When interstitial O in Nb [Im-3m] is calculated with r²SCAN (remark: not checked against measurements), the formation energy above that of the most favorable O site is 0.00 eV.
We ran r²SCAN with spin–orbit coupling on Chevrel-phase Mo6S8Y [R-3, #148] (r2SCAN structure) and found that its mean Fermi velocity vF is 2.01 ×10⁵ m/s.
We ran r²SCAN on an O atom (bonded to 3 In and 1 Zn; 3.07 Å from the defect) at an O vacancy (charge +2; the missing O was bonded to 3 In and 1 Zn; nearest metals Zn at 2.3 Å, In at 2.3 Å, In at 2.4 Å, In at 2.7 Å and Zn at 3.1 Å) in non-crystalline In–Ga–Zn oxide with [In]:[Ga]:[Zn] = 10:1:1 (remark: such values missed their lab check; a learned potential made the glass) and found that its C_Q(¹⁷O) is 1.36 MHz and its asymmetry parameter of the nuclear quadrupole interaction is 0.47.
When a substitutional K impurity at the Ga site in gallium monoarsenide is calculated with HSE06 (remark: a further charge may be stable), the q_max (stable charge states) is 0.00 e and the lowest stable charge state q is -2 e.
We ran transition-state theory on rev-vdW-DF2//r²SCAN+rVV10 on the reaction Ru(tmm)(CO)3 → Ru(tmm)(CO)2* + CO (Ru(tmm)(CO)3 = tricarbonyl(trimethylenemethane)ruthenium) at a full inhibitor layer of butylamine (bound by BuNH2 → C4H11N*; 1.7 per nm²), less one molecule per cell, on amorphous Si3N4 film surface with NH2 and NH site densities of 4.3 and 4.3 nm⁻², respectively (1.16 nm² cell, gas at 10 Pa) (remark: not checked against measurements; a lower path may exist; an unconfirmed saddle; its edge-sharing tetrahedra may be unusually reactive; one patch of a glass that a learned potential made; other bonds change too; the slab has a lower form; the top may be a constrained point on the way into the layer; with estimated vibrations) and found that its log10 of the site-normalized net reaction rate in s⁻¹ at 150 °C, with competing channels neglected is -12.4, its log10 of the site-normalized net reaction rate in s⁻¹ at 250 °C, with competing channels neglected is -10.1 and its log10 of the site-normalized net reaction rate in s⁻¹ at 350 °C, with competing channels neglected is -8.5.
We ran HSE06 (partly with r²SCAN force constants) + T-matrix and Boltzmann transport on a substitutional As impurity at the O site in baddeleyite-type hafnium dioxide (threefold O site, charge -1, As relaxed off the site, no free-carrier scattering, 1e20 defects/cm³, averaged over directions) (remark: the same calculation in r2SCAN missed its lab check on dopants that give free carriers; the defect's scattering is probably a little low; the host's anharmonic force constants fit less well than usual) and found that its phonon thermal conductivity degradation (T = 300 K) is 28 % and its defect contribution to the thermal resistivity at 300 K is 30 m K/kW.
When gaseous WCl5(C2H4) (name: pentachloro(ethylene)tungsten) is calculated with ωB97M-V//ωB97X-D3(BJ) (remark: not checked against measurements), the EA_vert is 3.31 eV, the EA_ad is 3.61 eV and the first VDE of the corresponding monoanion is 3.91 eV.
When the reaction Ru(tmm)(CO)2* → Ru(CO)2* + tmm* on Ru(0001) precovered with 9.8 O per nm² (1.02 nm² cell, tmm: trimethylenemethane) is calculated with harmonic transition-state theory on rev-vdW-DF2 (remark: this method missed its lab check on clean surfaces' barriers; the layer rearranges into a higher form than its reference, and a lower one may exist; the barrier may be too low, as DFT didn't follow the whole path; DFT didn't follow the whole path), the log10 of the forward rate constant in s⁻¹ at 200 °C is -22.4, the log10 of the forward rate constant in s⁻¹ at 300 °C is -16.4, the log10 of the forward rate constant in s⁻¹ at 400 °C is -12.1 and the log10(k_rev/s⁻¹) at 300 °C, per site at unit coverages is -20.8.
We ran transition-state theory on ωB97M-V//r²SCAN+rVV10 on the ligand transfer F* + SiHCl(CH3)2 → Cl* + SiHF(CH3)2, which hands Cl to a top Al atom (originally bonded to 2 O and 2 F) on fluorinated α-Al2O3(0001), with 10.2 F per nm² (1.37 nm² cell) (remark: r2SCAN+rVV10 missed its lab check on barriers; the starting site has a lower form) and found that its log10 of the reaction rate per free site (s⁻¹) from the gas at 1 Torr and 150 °C is 3.1, its log10 of the reaction rate per free site (s⁻¹) from the gas at 1 Torr and 250 °C is 2.6, its log10 of the reaction rate per free site (s⁻¹) from the gas at 1 Torr and 350 °C is 2.3, its log10 of the surface reaction rate constant in s⁻¹ at 150 °C, from the adsorbed state is 6.6, its log10 of the surface reaction rate constant in s⁻¹ at 250 °C, from the adsorbed state is 7.7 and its log10 of the surface reaction rate constant in s⁻¹ at 350 °C, from the adsorbed state is 8.5.
We ran HSE06 on an O vacancy with 2 neighboring O replaced by 2 N, near the a-Al2O3/a-InGaZnO4 interface (5.1 Å into the amorphous Al2O3 from interface 1) (remark: one site in one model; this method missed its lab check) and found that its one third of the trace of the 14N hyperfine tensor A, atom with the most spin, charge state +4 is 20.3 MHz.
We ran detailed balance with unit sticking on r²SCAN+rVV10//rev-vdW-DF2 on CH3CHCH2(ads) on Ir(111) (remark: the same calculation in rev-vdW-DF2 missed its lab check on binding energies) and found that its log10 k_des(200 °C) in s⁻¹ is 1.2, its log10 k_des(300 °C) in s⁻¹ is 4.1 and its log10 k_des(400 °C) in s⁻¹ is 6.0.
We ran scalar-relativistic CCSD(T) on the sulfur–titanium neutral-atom pair in isolation (lowest electronic state found, head-on collision, by centre-of-mass energy) (remark: not checked against measurements) and found that its closest-approach distance at 1 eV is 1.586 Å, its closest-approach distance at 3 eV is 1.528 Å, its closest-approach distance at 10 eV is 1.392 Å, its closest-approach distance at 30 eV is 1.191 Å, its closest-approach distance at 100 eV is 0.928 Å and its closest-approach distance at 300 eV is 0.700 Å.
We ran LDA on a bilayer of WSSe (S-W-Se from the bottom) on WSSe (Se-W-S from the bottom) in AbA CbC stacking (sites lettered from the bottom, anions in capitals) (remark: not checked against measurements) and found that its total energy relative to the AbA BaB configuration is 20.32 meV per unit cell, its vertical distance between the nearest atomic planes of adjacent layers is 2.965 Å, its interlayer shear phonon frequency with the layers treated as rigid is 13.9 1/cm and its layer-breathing mode (LBM) frequency for rigid layers is 23.9 1/cm.
We ran r²SCAN+rVV10 on the etch step (*NH)(*O)2SiF + H2O(g) → (*O)2SiF(OH) + *NH2 (H2O breaking the Si-N back bond; NH in place of one of the site's O neighbours) on hydroxylated α-cristobalite SiO2(101) surface with a single-silanol density of 4.9 OH/nm² (1.63 nm² cell) (remark: not checked against measurements) and found that its energy of adsorption before the reaction step (negative if bound) is -0.62 eV and its reaction energy from the separated reactants to the product, at the best site found is -0.14 eV.
We ran transition-state theory on r²SCAN+rVV10 on Ti/Mo(110), single adatom at a close-packed step (remark: this method missed its lab check on barriers; the slab's magnetism may be an artefact) and found that its jump rate per path over the step edge to the lower terrace at 25 °C is 1.8e-10 s⁻¹, its jump rate per path over the step edge to the lower terrace at 100 °C is 5.7e-06 s⁻¹, its jump rate per path over the step edge to the lower terrace at 250 °C is 0.78 s⁻¹ and its jump rate per path over the step edge to the lower terrace at 400 °C is 550 s⁻¹.
When the gas-phase ion-pair formation e⁻ + GeCl2(OiPr) → GeCl(OiPr)⁺ + Cl⁻ + e⁻ is calculated with r²SCAN-D4//ωB97X-D3(BJ) (remark: not checked against measurements), the thermodynamic energy threshold E_thr at 0 K is 7.63 eV.